junction between GaAs₁₋ₓSbₓ (x = 0.3125) and AlAs₁₋ₓSbₓ (x = 0.3125), pseudomorphic on In₀.₃₇₅Al₀.₆₂₅As(001) by HSE06+SOC => conduction-band offset (AlAs₀.₆₈₇₅Sb₀.₃₁₂₅ minus GaAs₀.₆₈₇₅Sb₀.₃₁₂₅) 0.366 eV, valence-band offset (GaAs₀.₆₈₇₅Sb₀.₃₁₂₅ minus AlAs₀.₆₈₇₅Sb₀.₃₁₂₅) 0.473 eV, calculated band gap of GaAs₀.₆₈₇₅Sb₀.₃₁₂₅ 0.758 eV, calculated band gap of AlAs₀.₆₈₇₅Sb₀.₃₁₂₅ 1.60 eV
orthorhombic InVO₄ (011) covered by cubic BaO (100) by r2SCAN+rVV10 => work of separation 0.592 J/m², d_min (film–substrate) 2.67 angstrom, interface dipole -1.88 eV
P42/mnm SnO2(101) on Cmcm MgTi2O5(001) by r2SCAN+rVV10 => work of separation 1.75 J/m², d_min (film–substrate) 1.97 angstrom, interface dipole 0.739 eV
tetragonal MoSi₂ (101)/cubic BeSe (110) contact by r2SCAN+rVV10 with HSE06 band edges (remark: this method failed a lab check: a barrier's change between two metals on one substrate) => ΦBn 1.72 eV, ΦBp 1.61 eV
SiC (110) [F-43m] covered by orthorhombic YCrO₃ (100) by r2SCAN+rVV10 => work of separation 3.54 J/m², d_min (film–substrate) 1.67 angstrom, interface dipole -1.91 eV
film of tetragonal CuAlSe₂ (110) on monoclinic Ga₂Se₃ (010) by r2SCAN+rVV10 with HSE06 band edges => valence-band offset (CuAlSe₂ minus Ga₂Se₃) 0.438 eV, conduction-band offset (CuAlSe₂ minus Ga₂Se₃) 0.692 eV
film of cubic Rb₂Te (111) on tetragonal SrO₂ (001) by r2SCAN+rVV10 with HSE06 band edges => valence-band offset (Rb₂Te minus SrO₂) 1.89 eV, conduction-band offset (Rb₂Te minus SrO₂) -0.289 eV
cubic UO₃ (110) covered by cubic KTaO₃ (110), lattice match 2 by r2SCAN+rVV10 => work of separation 2.11 J/m², d_min (film–substrate) 2.04 angstrom, interface dipole 0.0262 eV
cubic Al (111)/orthorhombic Si₂CN₄ (100) contact by r2SCAN+rVV10 with HSE06 band edges (remark: this method failed a lab check: a barrier's change between two metals on one substrate) => ΦBn 2.83 eV, ΦBp 2.94 eV
cubic BaO (100) covered by cubic Ag (100) by r2SCAN+rVV10 (remark: this method failed a lab check: work of separation) => work of separation 0.602 J/m²
cubic PtAl (111) covered by orthorhombic PtSi (100) by r2SCAN+rVV10 => work of separation 3.55 J/m², d_min (film–substrate) 2.30 angstrom, interfacial contact potential 0.531 eV
film of cubic CaS (100) on rhombohedral CsICl₂ (12-32), lattice match 2 by r2SCAN+rVV10 with HSE06 band edges => valence-band offset (CaS minus CsICl₂) 1.95 eV, conduction-band offset (CaS minus CsICl₂) 2.14 eV